First-principles data

NaO (P-62m)
functional: WC
calculated min. direct gap: 2.322 eV